amorphous HfO2 with 6.7 OH per nm², reaction Hf(NO3)4 → Hf(NO3)3* + NO3* at a full inhibitor layer of aniline (bound by aniline + OH* → C6H6N* + H2O; 4.2 per nm²), less one molecule per cell,, 1.19 nm² cell by r2SCAN+rVV10 (remark: not checked against measurements; from a constrained structure, not a true saddle; one patch of a glass that a learned potential made) -> ETS relative to the separated reactants -0.51 eV, activation barrier from the adsorbed state 0.31 eV, TS energy on the inhibited surface relative to that on the uninhibited surface, each at its best site 1.77 eV
bare Ru(0001), reaction RuO4 → RuO4* (between the inhibitors) at a full inhibitor layer of butanoic acid (bound by nPrCOOH → C4H7O2* + ½ H2; 6.3 per nm²), less one molecule per cell,, 1.57 nm² cell by r2SCAN+rVV10 (remark: not checked against measurements; the adsorbed precursor is ionized, so this holds only at about one per cell; the inhibitors move aside, over an unknown barrier; the top may be a constrained point on the way into the layer) -> activation barrier from the adsorbed state 0.54 eV